First-principles data

compound; symmetry; case; method; remark; result
BaDy₂PdO₅; P4/mbm; substitutional N impurity at the O site, Wyckoff 8k, (x, y, z) = (0.36, 0.86, 0.26), lowest defect E_f over the allowed chemical potential range; r2SCAN with HSE06 band edges; -; "defect formation energy at the valence band maximum (q = 0) 3.90 eV; defect formation energy at the valence band maximum (q = -1) 5.69 eV"
SrCuSeF; P4/nmm; neutral vacant Cu site, Cu-rich conditions; r²SCAN; -; energy of formation 0.03 eV
yttrium gallium garnet (Y₃Ga₅O₁₂); -; substitutional Mg impurity at the Y site; r2SCAN with HSE06 band edges; further charges may be stable; "ZPL (e⁻ capture at q = 0) 3.89 eV; relaxation energy for electron capture in charge state 0 1.24 eV; ⟨ħω⟩ (e⁻ capture, initial q = 0) 50 meV; Huang–Rhys factor (lower bound) for electron capture in the 0 charge state 24.7; classical nonradiative multiphonon (NMP) barrier for electron capture in charge state 0 1.42 eV; emission maximum assuming radiative electron capture by a center of charge 0 2.65 eV"
ordered BeSnAs₁.₅P₀.₅; C2; substitutional C impurity at the P site, defect formation energy minimized over growth conditions; r2SCAN with HSE06 band edges; -; E_form (E_F at midgap) 2.06 eV
ScTiSbO₆; P3̄1c; substitutional Al impurity at the Ti site; r2SCAN with HSE06 band edges; further charges may be stable; "(1−/0) charge transition level above the VBM 1.17 eV; (1−/0) charge transition level below the CBM 3.27 eV"
ordered Sb₂Se₁.₅S₁.₅; Pmc2₁; (001) surface plane, S-terminated, with Sb beneath, from the bulk band edges; HSE06; -; ionization energy 5.80 eV
Ba2Y2O5; C2/m; O vacancy, site 2a at 0 0 0; r2SCAN with HSE06 band edges; further charges may be stable; "(1+/2+) charge transition level above the VBM 2.77 eV; (1+/2+) charge transition level below the CBM 1.58 eV; (0/1+) charge transition level above the VBM 3.78 eV; (0/1+) charge transition level below the CBM 0.57 eV"
loellingite FeAs₂; -; vacant As site, defect formation energy minimized over growth conditions; r2SCAN with HSE06 band edges; further charges may be stable; "defect formation energy at the valence band maximum (q = +2) 1.41 eV; defect formation energy at the valence band maximum (q = +1) 1.92 eV; defect formation energy at the valence band maximum (q = 0) 2.89 eV; defect formation energy at the valence band maximum (q = -1) 3.72 eV"